Calculated properties

DD-RSH-CAM gives boron replacing nitrogen (B$_{\mathrm{N}}$) in ordered Ga$_{0.125}$Al$_{0.875}$N (space group Cm, no. 8) (ordered alloy, site 4b, coordination 3 Al + 1 Ga, mean host bond length 1.90 Å) (remark: this charge state isn't settled) a minimum B–Ga interatomic distance in charge state 0 of 1.99 Å, an off-center displacement of B (charge state 0) of 0.08 Å, a minimum B–Ga interatomic distance in charge state -1 of 1.96 Å, an off-center displacement of B (charge state -1) of 0.05 Å, a minimum B–Ga interatomic distance in charge state -2 of 1.93 Å and an off-center displacement of B (charge state -2) of 0.08 Å.

DFT-r2SCAN predicts that boron replacing oxygen (B$_{\mathrm{O}}$) in alpha-Ga$_2$O$_3$ (space group R$\bar{3}$c, no. 167) has a minimum B–Ga interatomic distance in charge state -1 of 1.96 Å, an off-center displacement of B (charge state -1) of 0.08 Å, a minimum B–Ga interatomic distance in charge state -2 of 1.93 Å and an off-center displacement of B (charge state -2) of 0.03 Å.

DD-RSH-CAM predicts that the boron interstitial (B$_{\mathrm{i}}$) in zinc-blende GaSb (space group F$\bar{4}$3m, no. 216) has a minimum B–Ga interatomic distance in charge state -1 of 2.01 Å.